Calculated properties

B1 Mg2 Pd2 Pt4 in I4/mmm, (101) facet, slab thickness = 4.6 Å by v2-sregTM => near-Fermi-level density of states (DOS, window half-width ≈ 0.2 eV) 0.689 states/eV per atom
Ti3MnCo4 in Im-3m by PET-OMat-S (machine-learned potential) => transverse acoustic velocity v_T in polycrystalline form 3.260 km s⁻¹, θ_D from elastic constants 461.6 K
Al1 Ir1 Li1 Ta1 in F-43m by PBEsol => theoretical smallest direct gap 1.302 eV
Bi1 Li9 Sb2 in Immm, (001) facet, slab thickness = 20.8 Å by HSE06 => ionization potential (IP) 4.04 eV